Calculated properties

freestanding (-101)-oriented monoclinic HfO2 (P21/c) thin film with a thickness of 8 cation layers, +1.5% equibiaxial strain, adsorbate-free / one-shot HSE06 on r2SCAN+rVV10 orbitals and geometries (remark: this method missed its lab check; the k-mesh can miss a band edge) / ionisation energy (from the bulk band edge, mean of both faces) 7.37 eV
slab model of the tetragonal ZrO2 (001) surface (P42/nmc, free-standing, 6 cation layers), hkl in the 3.6 × 3.6 × 5.2 Å cell setting, 4 H2O/26 Å² adsorbed on each face / r2SCAN+rVV10 (remark: not checked against measurements; it may have no barrier to the lower form; some molecules are loosely bound and turn easily; sensitive to the arrangement of H; only metastable; the k-mesh can miss a band edge) / ionisation energy (mean of both faces) 7.42 eV / electron affinity (mean of both faces) 2.86 eV / calculated band gap (counting any surface states) 4.56 eV
freestanding (011)-oriented monoclinic Hf0.5Zr0.5O2 (P21/c) thin film with a thickness of 5 cation layers, interleaved Hf and Zr atomic planes, adsorbate-free / HSE06 on r2SCAN+rVV10 geometries (remark: this method missed its lab check; the k-mesh can miss a band edge) / ionisation energy (from the bulk band edge, face with the higher vacuum level) 7.42 eV / ionisation energy (from the bulk band edge, face with the lower vacuum level) 7.01 eV